DFT results

crystal, symmetry, method, mean distance between the phosphorus site and the 3 closest atoms [angstrom]
Ba₂SrP₂O₆, C2/m, r2SCAN meta-GGA, 1.604